{"formula": "tetragonal Ca₂ScAg₃", "sg": "P4/mmm", "case": "In_{Ag} center (14-fold site), 1-in-12 replacement", "xc": "MS-PBEl", "mean density of states in a window of roughly ±0.4 eV centred on EF [states/eV per atom]": 0.688}
{"formula": "rhombohedral Zr₃Nb₃Pt₂", "sg": "R32", "xc": "SCAN", "mean density of states in a window of roughly ±0.4 eV centred on EF [states/eV per atom]": 0.696}
{"formula": "tetragonal CoAl₅", "sg": "I4/mcm", "case": "Mn_{Co} center, 1-in-4 replacement", "xc": "MS1", "mean density of states in a window of roughly ±0.4 eV centred on EF [states/eV per atom]": 0.380, "DOS spin polarization near EF [%]": -13.55, "net spin magnetization integrated over the cell [μB]": 1.615, "maximum site-projected spin moment [μB]": 1.683}
{"formula": "orthorhombic LaZrCo₁₀", "sg": "Pmmm", "xc": "r2SCAN meta-GGA", "mean density of states in a window of roughly ±0.4 eV centred on EF [states/eV per atom]": 0.956, "DOS spin polarization near EF [%]": -65.97, "maximum site-projected spin moment [μB]": 1.702}
{"formula": "triclinic Ti₂HfSnS₈", "sg": "P-1", "xc": "rev-vdW-DF2", "mean density of states in a window of roughly ±0.4 eV centred on EF [states/eV per atom]": 0.185, "E_mix (ref. TiSnS₄ and TiHfS₄, both C2/m) [meV per atom]": 16.26}
{"formula": "L12 TaCo3", "sg": "Pm-3m", "xc": "SOGGA11", "mean density of states in a window of roughly ±0.4 eV centred on EF [states/eV per atom]": 1.248}
{"formula": "tetragonal Co₂Ni₃Cu", "sg": "P4/mmm", "xc": "r2SCAN meta-GGA", "mean density of states in a window of roughly ±0.4 eV centred on EF [states/eV per atom]": 0.818, "DOS spin polarization near EF [%]": -65.69, "maximum site-projected spin moment [μB]": 1.923}
{"formula": "tetragonal Ti₂W₂N₃", "sg": "I4/mmm", "case": "Va_{Ti}⁰ center, supercell of 35 atoms", "xc": "HSE06 hybrid DFT", "mean density of states in a window of roughly ±0.4 eV centred on EF [states/eV per atom]": 0.297}
{"formula": "orthorhombic Y₃GaO", "sg": "Cmcm", "case": "Cd_{Ga} center, 1-in-6 replacement", "xc": "DFT (PBEsol)", "mean density of states in a window of roughly ±0.4 eV centred on EF [states/eV per atom]": 0.729}
{"formula": "orthorhombic RuCo₃Si₈", "sg": "Fmmm", "xc": "DFT (PBEsol)", "mean density of states in a window of roughly ±0.4 eV centred on EF [states/eV per atom]": 0.440}
{"formula": "hexagonal TiMo₃Se₈", "sg": "P-6m2", "xc": "rVV10", "mean density of states in a window of roughly ±0.4 eV centred on EF [states/eV per atom]": 0.203}
{"formula": "rhombohedral Ca₂Pt₃Zn", "sg": "R-3m", "case": "Hᵢ⁰ center, supercell of 24 atoms", "xc": "vdW-DF-cx", "mean density of states in a window of roughly ±0.4 eV centred on EF [states/eV per atom]": 0.336}